Computed values

Y8Al (space group I4/mmm) was studied in r²SCAN, where its states at the Fermi level equals 1.06 per eV per atom.
Within r²SCAN, Ag3Zn2 (space group C2/c) is found to have a states at the Fermi level of 0.26 per eV per atom.
Within r2SCAN+rVV10, Ni2AsTe2 (space group P63/mmc) is found to have a states at the Fermi level of 0.58 per eV per atom.
Within r²SCAN, Sc4CO3 (space group Pm-3m) is found to have a states at the Fermi level of 0.29 per eV per atom.